compound & symmetry & system & theory & result \\
\hline
orthorhombic LaAlSe$_2$ & Pmn2$_1$ & - & PBEsol+D3 & computed band gap 1.1 eV \\
tetragonal ordered Sn$_{0.5}$Ge$_{0.5}$O & P4/nmm & - & rVV10 & volume 17 Å³ per atom \\
tetragonal Sr$_2$CoAuC & P4/mmm & - & PBEsol & energy of formation -0.2 eV per atom \\
cubic ScTiMn$_4$ & F$\bar{4}$3m & -3% (111) biaxial strain & PBEsol & density of states within about 0.2 eV of the Fermi level 1.186 states/eV per atom; spin polarisation near the Fermi level 23.70 %; largest spin moment on one atom 0.943 μB; energy relative to the unstrained cell 19.46 meV/atom; mean in-plane stress, positive in tension -8.985 GPa \\
orthorhombic Y$_2$Zn$_4$AlGa$_3$ & C222 & - & r2SCAN+SOC & density of states within about 0.2 eV of the Fermi level 0.209 states/eV per atom \\
Cs3RbSr2Ca2As4 & Fmm2 & - & SevenNet-l3i5 (machine-learned potential) & bulk modulus 15 GPa \\
tetragonal AuCuAl$_2$Se$_4$ & I$\bar{4}$ & - & SevenNet-0 (machine-learned potential) & volume 24 Å³ per atom \\
monoclinic Tl$_2$HSBr & P2$_1$/m & +1% uniaxial strain parallel to [100] & PBEsol & static permittivity 31 \\
tetragonal Rh$_2$Cu$_3$ & I4/mmm & external pressure of 8 GPa & PBEsol+DMFT & largest lasting moment of a d shell in the paramagnet 0.241 μB; largest instantaneous moment of a d shell 1.219 μB; mass enhancement of the quasiparticles 1.279 \\
rhombohedral ZnZrO$_3$ & R$\bar{3}$ & - & r2SCAN & lowest optical phonon at the zone centre (negative if imaginary) 124.5 cm⁻¹; mean electronic relative permittivity 4.521; long-wavelength refractive index (mean over directions) 2.126; birefringence (extraordinary less ordinary index) -0.145 \\
orthorhombic Ti$_2$Ru$_2$CN & Imm2 & - & PET-OMAD-S (machine-learned potential) & volume 12 Å³ per atom \\
rhombohedral FrBaF$_3$ & R3c & - & optB86b-vdW & volume 25 Å³ per atom \\